[PBEsol ΔSCF on r2SCAN+rVV10 geometries] hydroxylated (001) face of anatase-phase TiO₂ bearing 4.7 terminal OH groups per square nanometer, surface Ti atom (bonded to 6 O; 1.4 Å below the adsorbate-free surface's top heavy atom) beside reacted XeF2 (split into Xe (with no bond to the surface) and 2 × F (on Ti)), at a coverage of 0.78/nm² (remark: its lab check passed, but had no case like this; the real surface's full reconstruction is left out; its calibration, in a metal, may not carry over; other products may be lower; less sure for a transition metal in a compound): Ti 2p3/2 core-level binding energy (CLBE, from the surface's pre-adsorption vacuum level, aligned to one measured peak) = 462.77 eV